{"formula": "monoclinic HfO₂", "sg": "P2₁/c", "case": "defect pair of a hafnium vacancy and an oxygen vacancy, O site in a shell of 3 Hf, mean radius 2.08 Å, charge states -2 and -3 with net moments of 0 μB and 1 μB respectively, the -3 state being metastable", "xc": "HISS", "remark": "such values missed their lab check", "vertical photoionization energy for electron emission from charge state -3 [eV]": 2.23}